First-principles data

[HSE06@PBE] AuGaO3 (gold gallium oxide) (C2/c): calculated minimum direct band gap = 3.178 eV
[optB88-vdW] Zr2S3Se (P3m1) (remark: doubtful: it includes the strain energy of another functional's geometry): enthalpy of formation = -1.71 eV/atom
[MACE-MPA-0 (machine-learned potential)] HfMoN2 (hafnium molybdenum nitride) (P-6m2) (remark: doubtful: it relaxed to a cell whose proportions differ from the given one's by over 8%; without LO-TO splitting): highest-frequency Γ mode without LO–TO splitting = 439 cm⁻¹
[r2SCAN] wurtzite GaN (P63mc), +2% biaxial strain in the (0001) plane, other dimensions held: strain-induced change in total energy = 13.48 meV atom⁻¹, direction-averaged in-plane stress σ_ip (positive for tension) = 9.055 GPa
[HSE06@PBE] PbB2GeO6 (R-3), -1% equibiaxial strain in (0001): calculated electronic band gap = 5.14 eV
[PBE+D3(BJ)] MoSTe (P3m1), +0.8% equibiaxial strain in (0001): cell length a = 3.346 angstrom, cell length c = 25.64 angstrom, mass density = 6.828 g/cm3, average nearest-neighbor distance = 2.544 angstrom, distance from molybdenum to the closest atom in its first coordination shell = 2.420 angstrom, longest Mo bond length in the first coordination shell = 2.716 angstrom
[r2SCAN] cadmium(II) telluride, -1.5% equibiaxial strain in (001): softest optical mode frequency at q = 0 (negative if unstable) = 138.5 cm⁻¹
[PBEsol] TiMo2 intermetallic (I4/mmm): average DOS within approximately ±0.2 eV of the Fermi level = 0.767 states/eV per atom, average Fermi velocity = 4.996 10⁵ m/s, Drude ħω_p (rms average over x, y and z) = 6.367 eV, bare in-plane plasma frequency ω_p,ab = 7.090 eV, ħω_p,c = 4.588 eV, (ρλ)_avg over directions = 7.424 10⁻¹⁶ Ω m²
[PBEsol] nickel monosilicide (Pmmn), -2.4% uniaxial strain parallel to [010]: calculated electronic band gap = 0.00 eV; vs measured: unstrained NiSi (Pnma): band gap 0 eV (metallic, no gap)
[SevenNet-l3i5 (machine-learned potential)] SrPbHf2O6 (strontium lead hafnium oxide) (I-42m) (remark: without LO-TO splitting): highest-frequency Γ mode without LO–TO splitting = 776 cm⁻¹
[LDA] VW2MoS8 (P3m1): average DOS within approximately ±0.4 eV of the Fermi level = 0.210 states/eV per atom, largest local spin magnetic moment μ_spin = 0.042 μB
[TPSS] dipotassium trisulfide (Cmc2_1): calculated electronic band gap = 1.54 eV